Calculated properties

Sb (space group I41/amd)
functional: DFT-LDA
density of states within about 0.2 eV of the Fermi energy: 0.514 states/eV per atom
mean Fermi velocity ⟨v_F⟩: 14.32 10⁵ m/s